Calculated properties

Crystal  Space group  Case  Theory  Remark  Result  experiment
Pt2AgSn4  R-3m  Ga substituting for Sn (4-fold site), 1 in 16  DFT-PBEsol  -  density of states within about 0.4 eV of the Fermi level 0.355 states/eV per atom  -
VMo2CrN4  P3m1  neutral V-on-Mo antisite (site 1 of 2), 32-atom cell  DFT (r2SCAN)  -  density of states within about 0.4 eV of the Fermi level 0.373 states/eV per atom; spin polarisation near the Fermi level -7.08 %; net spin moment of the cell 11.11 μB; largest spin moment on one atom 2.361 μB  -
Mg7In  C2/m  neutral In-on-Mg antisite (next to 2 In and 10 Mg), 32-atom cell  DFT (LDA)  -  density of states within about 0.4 eV of the Fermi level 0.412 states/eV per atom  -
SrPdZnGa  R3m, #160  neutral palladium vacancy defect, 32-atom simulation cell  DFT-PBEsol  -  density of states within about 0.4 eV of the Fermi level 0.505 states/eV per atom  -
Fe₂Co₃Ge  P3̄m1, #164  neutral cobalt vacancy defect (next to 5 Fe and 3 Ge), 36-atom simulation cell  r2SCAN+rVV10  doubtful  density of states within about 0.4 eV of the Fermi level 0.259 states/eV per atom; spin polarisation near the Fermi level 11.70 %  -
Mg₂Rh₂Al  P4/mbm, #127  neutral rhodium-on-aluminum antisite defect, 40-atom simulation cell  r2SCAN+rVV10  -  density of states within about 0.4 eV of the Fermi level 0.312 states/eV per atom  -
Y₂RuNi  P4/mmm, #123  lanthanum at the yttrium position, substitution level 1/16  DFT (r2SCAN)  -  density of states within about 0.4 eV of the Fermi level 0.450 states/eV per atom  -
LuScMn2Fe2C4  C2  -  DFT (r2SCAN)  -  density of states within about 0.4 eV of the Fermi level 0.506 states/eV per atom; energy of mixing from LuScMn4C4 and LuScFe4C4 in the F222 structure -15.38 meV/atom  -
NbRuCoAg  Pmmm, #47  -  optB86b-vdW  -  density of states within about 0.4 eV of the Fermi level 0.721 states/eV per atom; largest spin moment on one atom 0.745 μB  -
orthorhombic ErCrO₃  -  -  DFT-PBEsol  -  density of states within about 0.4 eV of the Fermi level 1.116 states/eV per atom; largest spin moment on one atom 2.757 μB  ordered moment = 5.2 μB (orthorhombic perovskite, for Er, neutron diffraction)
D022 VAl₃  I4/mmm, #139  scandium at the vanadium position, substitution level 1/9  HISS  -  density of states within about 0.4 eV of the Fermi level 0.189 states/eV per atom  -
SrMgIrO6  P312  -  LAK  -  density of states within about 0.4 eV of the Fermi level 0.536 states/eV per atom  -
Sr3RuFe2O9  P-3m1  -  DFT-PBEsol  -  density of states within about 0.4 eV of the Fermi level 0.408 states/eV per atom; spin polarisation near the Fermi level 23.32 %; largest spin moment on one atom 2.837 μB  -
Sc₄Rh₇Ge₆  Im3̄m, #229  bismuth at the germanium position, Bi doping level: 16.7%  r2SCAN+SOC  -  density of states within about 0.4 eV of the Fermi level 0.379 states/eV per atom  -
ZrNbSb  Pnma, #62  -  rev-vdW-DF2  -  density of states within about 0.4 eV of the Fermi level 0.499 states/eV per atom  -
Lu₆In₂O  Fm3̄m, #225  -  DFT (r2SCAN)  -  density of states within about 0.4 eV of the Fermi level 0.842 states/eV per atom  -
Nb₃Ni  Pm3̄n, #223  platinum at the nickel position, substitution level 1/8  DFT (r2SCAN)  -  density of states within about 0.4 eV of the Fermi level 1.078 states/eV per atom  -
ZnCr₂Te₄  Fd3̄m, #227  -  vdW-DF2  -  density of states within about 0.4 eV of the Fermi level 0.208 states/eV per atom; spin polarisation near the Fermi level 72.96 %; largest spin moment on one atom 3.305 μB  -
Al₄AsPSb₂  P2/m, #10  -  LAK  -  density of states within about 0.4 eV of the Fermi level 0.320 states/eV per atom  -
HfTi4Al2C3  R-3m  -  SG4  -  density of states within about 0.4 eV of the Fermi level 0.348 states/eV per atom  -
Pd5Au2Cu  I4/mmm  neutral Cu-on-Au antisite, 32-atom cell  hybrid DFT (HSE06)  -  density of states within about 0.4 eV of the Fermi level 0.535 states/eV per atom  -
WRu₄Al₃  I4/mmm, #139  cadmium at the aluminum position (site 1 of 2), substitution level 1/12  hybrid DFT (HSE06)  -  density of states within about 0.4 eV of the Fermi level 0.258 states/eV per atom  -
TiRuFeAl  F4̄3m, #216  osmium at the ruthenium position, substitution level 1/8  MS-PBEl  doubtful: the cells may be in different spin or electronic states, so their differences needn't come from the stated change  density of states within about 0.4 eV of the Fermi level 0.601 states/eV per atom; spin polarisation near the Fermi level -52.26 %; net spin moment of the cell 7.149 μB; largest spin moment on one atom 1.203 μB  -
Ca₂Pd₄Ga₃Sn  P4̄m2, #115  neutral tin-on-palladium antisite defect (site 2 of 3), 30-atom simulation cell  r2SCAN+SOC  -  density of states within about 0.4 eV of the Fermi level 0.425 states/eV per atom  -